Computed values

transition-state theory on optB88-vdW//r²SCAN+rVV10 run on bare cubic TaN(100), distorted, reaction Hf(NMe2)4 → C8H23HfN4* + H* (by C-H scission, on the surface's metal atoms; Hf(NMe2)4 = tetrakis(dimethylamido)hafnium) at a full inhibitor layer of (dimethylamino)trimethylsilane (bound by SiMe3(NMe2) → SiC5H14N* + ½ H2; 1.9 per nm²), less one molecule per cell,, 1.54 nm² cell, gas at 10 Pa (remark: not checked against measurements; assumes that the H is carried off; its electronic state is in doubt; no path to this product was searched; the ideal slab's distortion is peculiar to this cell; with estimated vibrations) finished: base-10 logarithm of the per-site net rate in s⁻¹ at 150 °C, assuming no competing reactions = -5.7, base-10 logarithm of the per-site net rate in s⁻¹ at 250 °C, assuming no competing reactions = -6.3, base-10 logarithm of the per-site net rate in s⁻¹ at 350 °C, assuming no competing reactions = -6.6
optB88-vdW//r²SCAN+rVV10 run on Ru(0001) surface covered by disordered RuO2 with 3.8 OH/nm² (Ru native-oxide model), reaction Ru(tmm)(CO)3 → Ru(tmm)(CO)2* + CO (Ru(tmm)(CO)3 = tricarbonyl(trimethylenemethane)ruthenium) at a full inhibitor layer of 3-hexyne (bound by hexyne → C6H10*; 0.6 per nm²), lateral cell area: 1.57 nm² (remark: not checked against measurements; its electronic state is in doubt; one patch of a glass that a learned potential made) finished: reaction energy to the fully separated products, referenced to the separated reactants = 0.27 eV
transition-state theory on rev-vdW-DF2//r²SCAN+rVV10 run on methyl-functionalized amorphous SiO2 (model of SiOCH) with 2.8 Si-CH3/nm² and 1.4 OH/nm², tricarbonyl(trimethylenemethane)ruthenium adsorbed on a full inhibitor layer of (tert-butyl)(dimethylamino)dimethylsilane (bound by SiMe2(tBu)(NMe2) + H* → SiC6H15* + C2H7N; 0.7 per nm²), lateral cell area: 1.45 nm² (remark: not checked against measurements; one patch of a glass that a learned potential made; the slab may have a lower form; with estimated vibrations) finished: base-10 logarithm of the rate constant for desorption of the intact molecule in s⁻¹ at 150 °C = 12.7
optB88-vdW//r²SCAN+rVV10 run on β-phase Si3N4 (0001) facet with areal densities [Si-H] = 6.0 nm⁻² and [NH] = 6.0 nm⁻², reaction N-H* + Ru(tmm)(CO)3 → N-Ru(CO)3(tmm·H)* (Ru(tmm)(CO)3 = tricarbonyl(trimethylenemethane)ruthenium), lateral cell area: 1.50 nm² (remark: not checked against measurements) finished: reaction energy to the adsorbed products relative to the separated reactants (annealed surface) = 0.07 eV